1. a bilayer of PtSSe (Se-Pt-S from the bottom) on PtS2 with its upper layer shifted 7/12 of the cell's long diagonal from AbC CbA stacking, sites lettered from the bottom, anions in capitals, strained to a common lattice, AbC AcB is at 1/3: r2SCAN+rVV10 (remark: not checked against measurements) relative stacking energy (AbC AcB set to zero) 20.75 meV per unit cell, interlayer distance between facing atomic planes 3.102 Å, electrostatic potential step Δφ across the slab (vacuum above minus below) -635.2 mV
2. cubic indium(III) oxide, Ti-vacancy pair (TiIn–VIn), In sites with 6 O ligands, mean bond length 2.18 Å, and 6 O ligands, mean bond length 2.19 Å, net spin moment 1 μB when the charge is +1 and 0 μB when it is 0: HSE06 + one-dimensional multiphonon theory (remark: one charge is never the lowest (negative U); other routes probably dominate; such values missed their lab check badly, and real capture can be far faster) direct nonradiative multiphonon electron capture cross section at T = 300 K, initial charge state +1 3.3e-18 cm², direct nonradiative multiphonon electron capture cross section at T = 150 K, initial charge state +1 1.4e-18 cm², direct nonradiative multiphonon electron capture cross section at T = 450 K, initial charge state +1 4.7e-18 cm², nonradiative electron capture coefficient at 300 K, direct multiphonon emission, for a center initially in charge state +1 8.3e-11 cm³/s, activation energy of the electron capture cross-section near 300 K, charge state +1 0.03 eV
3. zirconium mononitride (ZrN) (Fm-3m), Ru randomly substituted for Zr, 2.9 defects per 100 lattice sites, i.e. 6% of the Zr sublattice, static lattice, directionally averaged: LDA + Kubo-Greenwood on PBEsol geometries residual resistivity ρ0 35.6 μΩ·cm, concentration-normalised residual resistivity of the defects 12 μΩ cm per % of sites
4. nitrogen vacancy with an added hydrogen atom near the interface of SiO2 deposited on the polar faces of GaN, depth 3.9 Å in the GaN, Ga-polar (0001) face against SiO2, interface 1: DFT-r2SCAN (remark: one site in one model; a metastable level in HSE06; the same calculation in HSE06 missed its lab check) energy of the +1/0 transition level relative to the valence-band edge of GaN 1.37 eV